Computed values

monoclinic KAuCl2 (potassium gold chloride) [C2/m, monoclinic] by LDA (remark: doubtful: it includes the strain energy of another functional's geometry) → heat of formation -1.1 eV/atom
monoclinic Sn2HgSe3 (tin mercury selenide) [C2/c, monoclinic] by r2SCAN (remark: doubtful: it includes the strain energy of another functional's geometry) → heat of formation -0.3 eV/atom
tetragonal RbAuS2 (rubidium gold sulfide) [P4/mbm, tetragonal] by r²SCAN+SOC → heat of formation -0.7 eV/atom
tetragonal Mg-Rh-In compound MgRh4In3 [I4/mmm, tetragonal] by PBEsol → heat of formation -0.5 eV/atom
tetragonal Cu-Zn-Al compound CuZn2Al [I4/mmm, tetragonal] by HSE06 (remark: doubtful: it includes the strain energy of another functional's geometry) → heat of formation 0.0 eV/atom
BaHfSe3 [Cmcm] by BEEF-vdW (remark: doubtful: it includes the strain energy of another functional's geometry) → heat of formation -1.6 eV/atom
monoclinic ordered PdGeS2Te0.5Se0.5 [Cm, monoclinic] by HSE06 (remark: doubtful: it includes the strain energy of another functional's geometry) → heat of formation -0.4 eV/atom
monoclinic Tl3AlGa2Se4Te2 [Cm, monoclinic] by PET-OMAD-S+D3(BJ) (machine-learned potential) → heat of formation -0.2 eV/atom
monoclinic ordered W0.6Mo0.4Ge0.4Si1.6 [C2/m, monoclinic] by OFR2 (remark: doubtful: it includes the strain energy of another functional's geometry) → heat of formation -0.3 eV/atom
Rh3Ga [I4/mmm] by PBEsol → heat of formation -0.3 eV/atom
Sb6SSe3Te5 [Cm], sheet, 1 layer by rVV10 → heat of formation -0.1 eV/atom
trigonal Co-In compound Co2In3 [P-3m1, trigonal] by PET-OMat-S (machine-learned potential) → heat of formation 0.1 eV/atom
orthorhombic Ru-Ir-Co compound RuIrCo4 [Amm2, orthorhombic] by HSE06 (remark: doubtful: it includes the strain energy of another functional's geometry) → heat of formation 0.1 eV/atom
Fe3CoB4 [Cm] by PBEsol → heat of formation -0.4 eV/atom
orthorhombic Ti-Nb-Ir-Co compound TiNb3Ir4Co4 [Imm2, orthorhombic] by HSE06 (remark: doubtful: it includes the strain energy of another functional's geometry) → heat of formation -0.3 eV/atom
CaV2O5 [Cmcm] by r2SCAN → heat of formation -2.8 eV/atom
rhombohedral Sr-Ir-Zn-Sn compound SrIrZnSn [R3m, rhombohedral] by HSE06 (remark: doubtful: it includes the strain energy of another functional's geometry) → heat of formation -0.4 eV/atom
orthorhombic ordered Mg3PdAl0.5Ga0.5 [Pmm2, orthorhombic] by rev-vdW-DF2 (remark: doubtful: it includes the strain energy of another functional's geometry) → heat of formation -0.3 eV/atom
ZrNbFe4 [F-43m] by PBEsol → heat of formation -0.2 eV/atom
monoclinic Ta-Rh compound TaRh [P2/m, monoclinic] by OFR2 (remark: doubtful: it includes the strain energy of another functional's geometry) → heat of formation -0.4 eV/atom
trigonal Rh-Ni-Zn compound Rh2NiZn3 [P-3m1, trigonal] by r²SCAN+rVV10 → heat of formation -0.4 eV/atom
hexagonal Ca-Pd-Bi compound Ca6PdBi2 [P-62m, hexagonal] by r²SCAN+SOC (remark: doubtful: it includes the strain energy of another functional's geometry) → heat of formation -0.7 eV/atom
tetragonal V-Mo-Pd compound V2MoPd [P4/mmm, tetragonal] by PET-OMAD-S (machine-learned potential) → heat of formation -0.1 eV/atom
tetragonal Ti-W-Rh compound Ti2WRh [P4/mmm, tetragonal] by PET-OMat-S (machine-learned potential) → heat of formation -0.4 eV/atom
tetragonal Ti-Co-Ga compound Ti2CoGa [P4/mmm, tetragonal] by AM05 (remark: doubtful: it includes the strain energy of another functional's geometry) → heat of formation -0.4 eV/atom
orthorhombic Ba4AgAuO6 (barium silver gold oxide) [Cmcm, orthorhombic] by SevenNet-0+D3(BJ) (machine-learned potential) → heat of formation -2.0 eV/atom
monoclinic RbAgHgTe2 (rubidium silver mercury telluride) [C2/m, monoclinic] by PET-OMAD-S (machine-learned potential) → heat of formation -0.4 eV/atom
SrNiGe2 [Cmmm] by WC (remark: doubtful: it includes the strain energy of another functional's geometry) → heat of formation -0.6 eV/atom
LaFe2AsN [Cmcm] by r2SCAN → heat of formation -0.6 eV/atom
orthorhombic Ca-Pd-Au-Zn compound Ca8Pd5AuZn2 [Fmm2, orthorhombic] by r²SCAN+rVV10 → heat of formation -0.6 eV/atom
rhombohedral Cs3Rb2CuSb2 (cesium rubidium copper antimonide) [R-3m, rhombohedral] by r2SCAN → heat of formation -0.5 eV/atom
BeSb2 [C2/c] by r²SCAN+rVV10 (remark: doubtful: it includes the strain energy of another functional's geometry) → heat of formation 0.0 eV/atom